First-principles data

According to DFT (PBE), NiW$_{2}$ (No. 225) has a V/N of 16.1 A^3/atom.
At the PBE+D3(BJ) level, Al4 S2 Se1 Te1 (R3m) shows a V/N of 24.2 A^3/atom.
According to r2SCAN meta-GGA, Ca3AsCl3 (Pm-3m) has a V/N of 27.2 A^3/atom.
At the PET-OMat-S (machine-learned potential) level, ordered PbS$_{0.4}$Se$_{0.6}$ (No. 166) shows a V/N of 28.8 A^3/atom.